Simulation summary

When La5AgS8 in F-43m is calculated with DFT-LDA, the mh* (harmonic average over directions) is 2.220 mₑ.
When triclinic Br2 Cl4 Ti1 Y1 in No. 1 is calculated with HSE06+D3(BJ) (remark: doubtful), the mh* (harmonic average over directions) is 5.791 mₑ.
We ran AM05 on Ti2Sn2O7 in C2/m and found that its mh* (harmonic average over directions) is 0.300 mₑ.
When monoclinic ordered Sn0.25Ge0.25Si0.5O2 in No. 10 is calculated with r2SCAN meta-GGA, the mh* (harmonic average over directions) is 1.331 mₑ, the polycrystalline shear modulus in the Voigt-Reuss-Hill approximation is 160.4 GPa, the E_Hill is 402.0 GPa, the Voigt-Reuss-Hill Poisson ratio ν_VRH is 0.253 and the longitudinal sound velocity vl (polycrystalline) is 9.271 km s⁻¹.
When tetragonal Ga1 In1 Mn1 Te4 in No. 82 is calculated with r2SCAN meta-GGA (remark: not the ground state), the mh* (harmonic average over directions) is 0.263 mₑ, the polycrystalline shear modulus in the Voigt-Reuss-Hill approximation is 15.85 GPa, the E_Hill is 40.14 GPa, the C11 is 42.07 GPa, the C12 is 23.24 GPa and the C13 is 21.17 GPa.
We ran r2SCAN meta-GGA on monoclinic Cs1 In1 Te2 in No. 5 and found that its mh* (harmonic average over directions) is 0.626 mₑ, its polycrystalline shear modulus in the Voigt-Reuss-Hill approximation is 3.46 GPa, its E_Hill is 9.15 GPa, its Voigt-Reuss-Hill Poisson ratio ν_VRH is 0.323 and its longitudinal sound velocity vl (polycrystalline) is 1.821 km s⁻¹.
When Li2LaAlO4 in I-42m is calculated with DFT (PBEsol) (remark: doubtful), the mh* (harmonic average over directions) is 2.655 mₑ.
When tetragonal Ac1 K1 Pb1 Se4 Sn1 in No. 119 is calculated with mBJ, the mh* (harmonic average over directions) is 0.144 mₑ.